First-principles data

At the r²SCAN+rVV10 level, the etch step (*Ge)GeCl3 + HCl(g) → *GeH + GeCl4(g) (HCl breaking the last Ge-Ge back bond; once the site has reacted with 2 HCl) on Ge(100)-(2×1) surface with every surface dimer terminated by one Cl per atom (1.28 nm² cell) (remark: includes the strain of a crowded layer) shows a d_Ge-H (new bond, product) of 1.53 Å.